Q: What does DFT (r2SCAN) give for Ti2Nb8Mo (C2/m)?
A: The width of the photon-energy range with hyperbolic dispersion is 0.00 eV and the mean imaginary part of the interband dielectric function from 800 to 2500 nm is 56.

Q: What does DFT (r2SCAN) give for La2Mg4PdAu (#38)?
A: The width of the photon-energy range with hyperbolic dispersion is 0.00 eV and the mean imaginary part of the interband dielectric function from 800 to 2500 nm is 35.

Task: estimate the DFT (r2SCAN) result for Ba2Pd4AuSb3 (#115).
Answer: width of the photon-energy range with hyperbolic dispersion 0.00 eV and mean imaginary part of the interband dielectric function from 800 to 2500 nm 24

Task: estimate the DFT (r2SCAN) result for Sr3Au2Sn7 (#10).
Answer: width of the photon-energy range with hyperbolic dispersion 0.00 eV and mean imaginary part of the interband dielectric function from 800 to 2500 nm 50